First-principles data

compound & space group & method & atomic volume [Å³/atom] \\
\hline
rhombohedral Sr$_{2}$NiZn$_{6}$Ga & R-3m & r2SCAN & 20.2 \\
monoclinic Nd$_{2}$NI$_{3}$ & C2/m & r2SCAN+rVV10 & 32.7 \\